Simulation summary

compound, symmetry, case, functional, remark, formation energy [eV]
hexagonal Na3Cl2Br, "P-6m2, #187", "neutral missing sodium atom (next to 6 Cl), 24-atom cell, from the pure elements", MACE-MPA-0 (machine-learned potential), -, 3.88
rocksalt ZnO, "Fm-3m, #225", "neutral interstitial oxygen, 32-atom cell, Zn-rich", GGA-PBEsol, doubtful: it includes the strain energy of another functional's geometry, 3.93
rutile GeO2, -, "neutral missing oxygen atom, 24-atom cell, O-rich", GGA-PBE, doubtful: it includes the strain energy of another functional's geometry, 4.05
zincblende BeSe, -, "neutral interstitial lithium atom, 54-atom cell, Se-rich", optB86b-vdW, doubtful: it includes the strain energy of another functional's geometry, 1.43
PtCuAl3, P-3m1, "neutral Pt interstitial, 30-atom cell, from the pure elements", SevenNet-0 (machine-learned potential), -, -1.60
monoclinic B2NP, "Cm, #8", "neutral missing boron atom (site 2 of 6), 24-atom cell, from the pure elements", PET-OMat-S (machine-learned potential), -, 1.88
monoclinic Sb2BiBrI2, "P21, #4", "neutral interstitial iodine, 36-atom cell, from the pure elements", PBE+D3(BJ), -, -0.57
trigonal Co2AlPb2, "P-3m1, #164", "neutral missing aluminum atom, 30-atom cell, from the pure elements", PET-OMat-S (machine-learned potential), doubtful: it relaxed to a cell whose proportions differ from the given one's by over 8%, 1.83